Simulation summary

[r2SCAN+D3(BJ)-ATM] monoclinic ordered Cs2CdSe1.5S0.5 (Cm, monoclinic): formation energy = -1.23 eV/atom
[vdW-DF3-opt1] hexagonal Ni3 Sn1 (P63/mmc, hexagonal): D(E) averaged from about 0.2 eV below to about 0.2 eV above E_F = 0.577 states/eV per atom